First-principles data

Ag2AuZn2 (space group C2/m, no. 12) | r²SCAN | average interband ε₂ between 800 and 2500 nm 34
InP3O9 (space group Cc) | r²SCAN | number of electrons in occupied 5s states per In atom 0.5 | occupied In 5s band center relative to the valence band maximum -6.49 eV | number of electrons in occupied 5p states per In atom 0.7 | occupied In 5p band center relative to the valence band maximum -4.66 eV | number of electrons in occupied 3p states per P atom 1.1 | occupied P 3p band center relative to the valence band maximum -5.60 eV
scheelite-type sodium lanthanum tungstate (space group I-4, no. 82) | r²SCAN | energy separation between the two highest valence bands 0.00 eV
Fe3Co2Ni3 (space group Immm, no. 71) | r²SCAN | calculated band gap 0.00 eV
Na6MnF8 (space group Fm-3m, no. 225) | r2SCAN+U | Θ_CW -1.1 K
HfTaCr (space group Imma) | r²SCAN | compression modulus 128 GPa
HfZr2Ni2Pd2As4 (space group Pm, no. 6) | r²SCAN | heat of formation -0.88 eV atom⁻¹
HfAgZn2 (space group Cmcm, no. 63) | r²SCAN | Zn-site V_zz 1.84 ×10²¹ V/m² | η_Q(Zn) 0.04 | unsigned quadrupole coupling constant (QCC) of Zn 5.42 MHz | highest pure quadrupole resonance frequency of zinc 1.62 MHz
VFe2Rh (space group P4/mmm) | r²SCAN | bare Drude plasma energy 4.77 eV | lowest plasmon energy ħω_pl 11.09 eV | solar absorptance of an opaque sample 38 % | VLT (10 nm film) 9 % | bandwidth of hyperbolic dispersion 0.00 eV | average interband ε₂ between 800 and 2500 nm 28
C14H22 (space group P21/c, no. 14) | r2SCAN+rVV10 | energy separation between the two highest valence bands 0.12 eV
Y7BiP5 (space group Cmcm, no. 63) | r2SCAN+rVV10 | nearest-neighbour Y–P distance 2.69 angstrom | nearest-neighbour Y–Bi distance 3.10 angstrom
PtSnF6 (space group C2/m, no. 12) | r2SCAN+rVV10 | DOS effective mass m*_DOS (holes) 12 mₑ | N_v at 300 K 1.1e+21 cm^-3 | energy separation between the two highest valence bands 0.20 eV